Computed values

O-substituted h-BN monolayer with an adjacent V_N, O on the B sublattice, free-standing by rev-vdW-DF2 (remark: the electrons may not be bound; the conduction band edge is a weakly bound state; an unsure charge correction; such values missed their lab check) → (-1/-2) thermodynamic transition level below the conduction band edge -1.25 eV
F on O's site in amorphous InGaZnO4 of low density (4.75 g/cm³), at an O site originally bonded to Ga at 1.84 Å, Ga at 2.02 Å, In at 2.25 Å, Zn at 2.35 Å by DD-PBE0 (remark: a learned potential made the glass; not checked against measurements; one site in one model; includes a lasting rearrangement of the glass) → (+1/-1) thermodynamic transition level below the conduction band edge 0.10 eV
H_i defect in amorphous In-Zn oxide, cation ratio In:Zn = 2:1, averaged across sites by r2SCAN meta-GGA (remark: a learned potential made the glass; not checked against measurements; the RPA puts such levels lower in energy; some of its traps are shallow in r2SCAN, and may ionise in a larger cell) → (+1/-1) thermodynamic transition level below the conduction band edge -1.16 eV, thermodynamic transition level ε(+1/-1) measured downwards from the CBM, after any downhill hop in each charge state -1.16 eV, (+1/-1) transition level below the conduction band minimum (only hydride configurations counted for charge -1) -1.46 eV
self-trapped holes (a peroxide at charge +2) in amorphous In-Ga-Zn oxide (In:Ga:Zn = 2:1:1), on atoms within a few Å of an O site at the top of the valence band, originally bonded to Zn at 1.98 Å, In at 2.15 Å, In at 2.17 Å, In at 2.32 Å by DD-PBE0 (remark: a learned potential made the glass; not checked against measurements, and a related check on crystals missed; a single hole may be bound too weakly; one site in one model; a lower form of another sort isn't counted) → (+2/+1) thermodynamic transition level below the conduction band edge 0.87 eV, (+1/0) thermodynamic transition level below the conduction band edge 2.09 eV, (+2/+1) thermodynamic transition level above the valence band edge 2.10 eV, (+1/0) thermodynamic transition level above the valence band edge 0.88 eV
O_i defect in amorphous In-Zn oxide, cation ratio In:Zn = 1:3, at a site where it rests at charge 0 as a peroxide ion, with O bonded to Zn at 1.94 Å, Zn at 2.09 Å, In at 2.42 Å, and O bonded to Zn at 2.01 Å, In at 2.16 Å, Zn at 2.50 Å by HSE06 (relaxed in HSE06) (remark: a learned potential made the glass; not checked against measurements, and a related check on crystals missed; the RPA puts such levels lower in energy; one site in one model) → (0/-2) thermodynamic transition level below the conduction band edge 0.38 eV
N on O's site in amorphous In-Ga-Zn oxide (In:Ga:Zn = 1:2:1), at an O site originally bonded to Ga at 1.82 Å, Ga at 1.87 Å, In at 2.08 Å by HSE06 (relaxed in HSE06) (remark: a learned potential made the glass; not checked against measurements, and a related check on crystals missed; the RPA puts such levels lower in energy; one site in one model) → (+1/-1) thermodynamic transition level below the conduction band edge 1.14 eV
substitutional Cl at the O site in a-InGaZnO with In:Ga:Zn = 2:2:1, averaged across sites by HSE06 hybrid DFT (remark: a learned potential made the glass; not checked against measurements; some of its traps are shallow in r2SCAN, and may ionise in a larger cell) → (+1/-1) thermodynamic transition level below the conduction band edge -0.61 eV
substitutional N at the O site in a-InGaZnO with In:Ga:Zn = 1:4:1, on a threefold-coordinated O site with Ga (1.81, 1.87 Å) and Zn (1.94 Å) neighbors in the pristine host by DD-PBE0 (remark: a learned potential made the glass; not checked against measurements, and a related check on crystals missed; a single hole may be bound too weakly; one site in one model) → (+1/0) thermodynamic transition level below the conduction band edge 1.72 eV, (0/-1) thermodynamic transition level below the conduction band edge 1.53 eV, (+1/0) thermodynamic transition level above the valence band edge 2.44 eV, (0/-1) thermodynamic transition level above the valence band edge 2.63 eV
nitrogen incorporated in place of oxygen in an amorphous Ga-Zn-O network (Ga-to-Zn ratio of 5 to 1), O site originally coordinated by three Ga atoms at 1.87, 1.93 and 1.95 Å by DD-PBE0 (remark: a learned potential made the glass; not checked against measurements, and a related check on crystals missed; a single hole may be bound too weakly; one site in one model) → (+1/0) thermodynamic transition level below the conduction band edge 2.02 eV, (0/-1) thermodynamic transition level below the conduction band edge 1.91 eV, (+1/0) thermodynamic transition level above the valence band edge 2.64 eV, (0/-1) thermodynamic transition level above the valence band edge 2.75 eV
oxygen vacancy in amorphous In–Ga–Zn–O (In:Ga:Zn = 5:1:3), N = 168 atoms, sample 5 by HSE06 hybrid DFT (remark: a learned potential made the glass; not checked against measurements; the RPA puts such levels lower in energy; corrected for the glass's own relaxation) → +2/0 transition level depth below the conduction band edge, from the global-minimum site of each charge state -0.34 eV
N on O's site in amorphous Ga2O3, at an O site originally bonded to Ga at 1.83 Å, Ga at 1.91 Å, Ga at 1.92 Å by HSE06 (relaxed in HSE06) (remark: a learned potential made the glass; not checked against measurements, and a related check on crystals missed; the RPA puts such levels lower in energy; one site in one model) → (+1/-1) thermodynamic transition level below the conduction band edge 1.77 eV
an interstitial O2 molecule in amorphous In-Ga oxide (In:Ga = 2:1), at a site beside a void where it rests at charge 0 as a triplet O2 molecule, with O bonded to Ga at 2.33 Å, and O bonded to In at 2.41 Å by DD-PBE0 (remark: a learned potential made the glass; not checked against measurements, and a related check on crystals missed; one site in one model; includes a lasting rearrangement of the glass) → (0/-2) thermodynamic transition level below the conduction band edge 1.09 eV, (-1/-2) thermodynamic transition level below the conduction band edge 0.59 eV